Calculated properties

When wurtzite ZnO with Li on 8.33% of the cation sites and Y on 8.33% of the cation sites (stress-free, one quasi-random Zn40Li4Y4O48 cell, single domain) is calculated with r²SCAN+rVV10 (remark: this method missed its lab check), the piezoelectric coefficient d33 is 25.2 pm/V, the piezoelectric coefficient d31 is -11.6 pm/V, the piezoelectric coefficient d15 is -16.6 pm/V and the d33,f of a substrate-clamped film along the c axis is 10.54 pm/V.

We ran r²SCAN on polar orthorhombic (Pca2_1) Hf0.5Zr0.5O2, Sr on 3.12% of cation sites, compensating O vacancies on 1.56% of O sites, uncompensated O vacancies on 1.56% of O sites (stress-free, one Zr16Hf15SrO62 SQS, monodomain, 1 = long axis, 3 = polarization direction with fluorite as the nonpolar reference) (remark: not checked against measurements) and found that its piezoelectric coefficient d33 is -1.2 pm/V, its piezoelectric coefficient d31 is -2.0 pm/V, its piezoelectric coefficient d32 is -2.1 pm/V, its piezoelectric coefficient d15 is 0.6 pm/V, its piezoelectric coefficient d24 is 9.4 pm/V and its d33,f of a substrate-clamped film along the c axis is -2.42 pm/V.

When polar orthorhombic Hf0.5Zr0.5O2 (space group Pca2_1) with 6.25% of the cations replaced by Y and 3.12% of the anions replaced by H (stress-free, one Hf15Zr15Y2O62H2 SQS, monodomain, 1 = long axis, 3 = polarization direction with fluorite as the nonpolar reference) is calculated with r²SCAN+rVV10 (remark: not checked against measurements), the piezoelectric coefficient d33 is -2.4 pm/V, the piezoelectric coefficient d31 is -2.0 pm/V, the piezoelectric coefficient d32 is -2.5 pm/V, the piezoelectric coefficient d15 is -2.1 pm/V, the piezoelectric coefficient d24 is 7.2 pm/V and the d33,f of a substrate-clamped film along the c axis is -3.83 pm/V.

We ran DFT-LDA on polar orthorhombic (Pca21) ZrO2 with Al on 3.12% of the cation sites and V on 3.12% of the cation sites (stress-free, one quasi-random Zr30AlVO64 cell, single domain, axis 1 the long one and 3 along the polarization as counted from fluorite) (remark: not checked against measurements) and found that its piezoelectric coefficient d33 is -3.0 pm/V, its piezoelectric coefficient d31 is -3.1 pm/V, its piezoelectric coefficient d32 is -3.0 pm/V, its piezoelectric coefficient d15 is -3.7 pm/V, its piezoelectric coefficient d24 is 13.5 pm/V and its d33,f of a substrate-clamped film along the c axis is -5.04 pm/V.

When polar orthorhombic (Pca21) Hf0.5Zr0.5O2 with C on 3.12% of the anion sites and compensating vacancies on 3.12% of the O sites (stress-free, one Hf16Zr16C2O60 SQS, monodomain, 1 = long axis, 3 = polarization direction with fluorite as the nonpolar reference) is calculated with DFT-LDA (remark: not checked against measurements), the piezoelectric coefficient d33 is -1.5 pm/V, the piezoelectric coefficient d31 is 0.6 pm/V, the piezoelectric coefficient d32 is -2.1 pm/V, the piezoelectric coefficient d15 is 0.9 pm/V, the piezoelectric coefficient d24 is 13.2 pm/V and the d33,f of a substrate-clamped film along the c axis is -2.08 pm/V.

When Pca2₁ Hf0.5Zr0.5O2 with 12.5% Tm on cation sites, compensated by vacancies on 3.12% of O sites (stress-free, one Hf14Zr14Tm4O62 SQS, monodomain, 1 = long axis, 3 = polarization direction with fluorite as the nonpolar reference) is calculated with DFT-LDA (remark: not checked against measurements; functionals disagree widely), the piezoelectric coefficient d33 is -1.9 pm/V and the d33,f of a substrate-clamped film along the c axis is -1.72 pm/V.

When wurtzite ZnO with cerium substituted on 2.08% of cation sites and a compensating cation-vacancy concentration of 2.08% of cation sites (zero stress, single Zn46CeO48 SQS, monodomain state) is calculated with r²SCAN (remark: the same calculation in r2SCAN+rVV10 missed its lab check), the piezoelectric coefficient d33 is 11.5 pm/V, the piezoelectric coefficient d31 is -5.5 pm/V, the piezoelectric coefficient d15 is -11.0 pm/V and the d33,f of a substrate-clamped film along the c axis is 6.23 pm/V.

When polar orthorhombic HfO2 (space group Pca2_1) with compensating V_O on 1.56% of O sites and Y on 6.25% of cation sites, the dopants filling adjacent cation planes normal to the b axis in turn (fully relaxed Hf30Y2O63 supercell, single-domain, x_1 along the long axis and x_3 along P, with P referenced to fluorite) is calculated with r²SCAN+rVV10 (remark: not checked against measurements), the piezoelectric coefficient d33 is -2.6 pm/V, the piezoelectric coefficient d31 is -2.3 pm/V, the piezoelectric coefficient d32 is -2.2 pm/V, the piezoelectric coefficient d15 is -2.6 pm/V, the piezoelectric coefficient d24 is 6.3 pm/V and the d33,f of a substrate-clamped film along the c axis is -3.99 pm/V.

We ran r²SCAN on polar orthorhombic (Pca21) ZrO2 with Sr on 3.12% of the cation sites and Nb on 6.25% of the cation sites (stress-free, one Zr29Nb2SrO64 SQS, monodomain, 1 = long axis, 3 = polarization direction with fluorite as the nonpolar reference) (remark: not checked against measurements) and found that its piezoelectric coefficient d33 is -1.9 pm/V, its piezoelectric coefficient d31 is -5.5 pm/V, its piezoelectric coefficient d32 is -3.0 pm/V, its piezoelectric coefficient d15 is -3.9 pm/V, its piezoelectric coefficient d24 is 10.2 pm/V and its d33,f of a substrate-clamped film along the c axis is -4.35 pm/V.

When polar orthorhombic (Pca2_1) HfO2, Ca on 3.12% of cation sites, compensating O vacancies on 1.56% of O sites, uncompensated O vacancies on 1.56% of O sites (stress-free, one Hf31CaO62 SQS, monodomain, 1 = long axis, 3 = polarization direction with fluorite as the nonpolar reference) is calculated with r²SCAN+rVV10 (remark: not checked against measurements), the piezoelectric coefficient d33 is -2.4 pm/V, the piezoelectric coefficient d31 is -1.7 pm/V, the piezoelectric coefficient d32 is -2.0 pm/V, the piezoelectric coefficient d15 is -2.0 pm/V, the piezoelectric coefficient d24 is 6.8 pm/V and the d33,f of a substrate-clamped film along the c axis is -3.57 pm/V.

We ran r²SCAN on polar orthorhombic (Pca21) HfO2 with Mg on 3.12% of the cation sites, compensating vacancies on 1.56% of the O sites and uncompensated vacancies on 1.56% of the O sites (stress-free, one quasi-random Hf31MgO62 cell, single domain, axis 1 the long one and 3 along the polarization as counted from fluorite) (remark: not checked against measurements) and found that its piezoelectric coefficient d33 is -1.7 pm/V, its piezoelectric coefficient d31 is -3.2 pm/V, its piezoelectric coefficient d32 is -1.7 pm/V, its piezoelectric coefficient d15 is -3.2 pm/V, its piezoelectric coefficient d24 is 7.1 pm/V and its d33,f of a substrate-clamped film along the c axis is -3.11 pm/V.

When polar orthorhombic (Pca21) Hf0.5Zr0.5O2 with Y on 12.5% of the cation sites and Mo on 6.25% of the cation sites (stress-free, one Hf13Zr13Y4Mo2O64 SQS, monodomain, 1 = long axis, 3 = polarization direction with fluorite as the nonpolar reference) is calculated with r²SCAN (remark: not checked against measurements), the piezoelectric coefficient d33 is -2.8 pm/V, the piezoelectric coefficient d31 is -7.9 pm/V, the piezoelectric coefficient d32 is -1.9 pm/V, the piezoelectric coefficient d15 is -5.9 pm/V, the piezoelectric coefficient d24 is 7.7 pm/V and the d33,f of a substrate-clamped film along the c axis is -5.11 pm/V.

When ZrO2 (polar orthorhombic, Pca2_1) co-doped with La on 6.25% and Sc on 6.25% of cation sites, with charge-compensating vacancies on 3.12% of the O sublattice (stress-free, one Zr28La2Sc2O62 SQS, monodomain, 1 = long axis, 3 = polarization direction with fluorite as the nonpolar reference) is calculated with r²SCAN (remark: not checked against measurements; a more distorted form of the stress-free polar phase is lower), the piezoelectric coefficient d33 is -1.8 pm/V, the piezoelectric coefficient d31 is -2.0 pm/V, the piezoelectric coefficient d32 is -3.4 pm/V, the piezoelectric coefficient d15 is -2.4 pm/V, the piezoelectric coefficient d24 is 8.5 pm/V and the d33,f of a substrate-clamped film along the c axis is -3.59 pm/V.

We ran HSE on polar orthorhombic (Pca21) ZrO2 with Ba on 3.12% of the cation sites and W on 3.12% of the cation sites (stress-free, one Zr30BaWO64 SQS, monodomain, 1 = long axis, 3 = polarization direction with fluorite as the nonpolar reference) (remark: not checked against measurements; uncertain, as one strain is very soft) and found that its piezoelectric coefficient d33 is -3.3 pm/V, its piezoelectric coefficient d31 is -14.2 pm/V, its piezoelectric coefficient d32 is -0.5 pm/V, its piezoelectric coefficient d15 is -10.0 pm/V and its piezoelectric coefficient d24 is 8.3 pm/V.

When Hf0.75Zr0.25O2:Ge (Pca2₁, Ge on 6.25% of cation sites) (stress-free, one Hf23Zr7Ge2O64 SQS, monodomain, 1 = long axis, 3 = polarization direction with fluorite as the nonpolar reference) is calculated with HSE (remark: not checked against measurements; uncertain, as one strain is very soft), the piezoelectric coefficient d33 is -2.8 pm/V, the piezoelectric coefficient d31 is -11.1 pm/V, the piezoelectric coefficient d32 is -0.5 pm/V, the piezoelectric coefficient d15 is -13.5 pm/V and the piezoelectric coefficient d24 is 7.4 pm/V.

When polar orthorhombic (Pca21) ZrO2 with La on 12.5% of the cation sites and Mo on 6.25% of the cation sites (stress-free, one Zr26La4Mo2O64 SQS, monodomain, 1 = long axis, 3 = polarization direction with fluorite as the nonpolar reference) is calculated with GGA-PBEsol (remark: not checked against measurements; uncertain, as one strain is very soft), the piezoelectric coefficient d33 is -4.3 pm/V, the piezoelectric coefficient d31 is -5.7 pm/V, the piezoelectric coefficient d32 is -0.6 pm/V, the piezoelectric coefficient d15 is -2.6 pm/V and the piezoelectric coefficient d24 is 12.8 pm/V.

When wurtzite Zn0.67Mg0.33O with Ga on 8.33% of the cation sites and compensating vacancies on 4.17% of the cation sites (stress-free, one quasi-random Zn26Mg16Ga4O48 cell, single domain) is calculated with HSE (remark: the same calculation in r2SCAN+rVV10 missed its lab check), the piezoelectric coefficient d33 is 18.6 pm/V, the piezoelectric coefficient d31 is -7.5 pm/V, the piezoelectric coefficient d15 is -8.8 pm/V and the d33,f of a substrate-clamped film along the c axis is 9.86 pm/V.

When polar orthorhombic (Pca21) HfO2 with Se on 6.25% of the anion sites (stress-free, Hf32O60Se4 cell, single domain, axis 1 the long one and 3 along the polarization as counted from fluorite) is calculated with r²SCAN (remark: not checked against measurements), the piezoelectric coefficient d33 is -3.9 pm/V, the piezoelectric coefficient d31 is -3.2 pm/V, the piezoelectric coefficient d32 is 1.1 pm/V, the piezoelectric coefficient d15 is -1.4 pm/V, the piezoelectric coefficient d24 is 6.3 pm/V and the d33,f of a substrate-clamped film along the c axis is -4.45 pm/V.

We ran DFT-LDA on polar orthorhombic (Pca21) ZrO2 with Sr on 6.25% of the cation sites and Ta on 12.5% of the cation sites (stress-free, one Zr26Ta4Sr2O64 SQS, monodomain, 1 = long axis, 3 = polarization direction with fluorite as the nonpolar reference) (remark: not checked against measurements) and found that its piezoelectric coefficient d33 is -1.9 pm/V, its piezoelectric coefficient d31 is -1.1 pm/V, its piezoelectric coefficient d32 is -4.0 pm/V, its piezoelectric coefficient d15 is -0.4 pm/V, its piezoelectric coefficient d24 is 13.4 pm/V and its d33,f of a substrate-clamped film along the c axis is -3.62 pm/V.

When polar orthorhombic (Pca21) HfO2 with Y on 3.12% of the cation sites and F on 1.56% of the anion sites (stress-free, one quasi-random Hf31YO63F cell, single domain, axis 1 the long one and 3 along the polarization as counted from fluorite) is calculated with HSE (remark: not checked against measurements), the piezoelectric coefficient d33 is -1.6 pm/V, the piezoelectric coefficient d31 is -3.8 pm/V, the piezoelectric coefficient d32 is -1.5 pm/V, the piezoelectric coefficient d15 is -3.4 pm/V, the piezoelectric coefficient d24 is 5.4 pm/V and the d33,f of a substrate-clamped film along the c axis is -3.10 pm/V.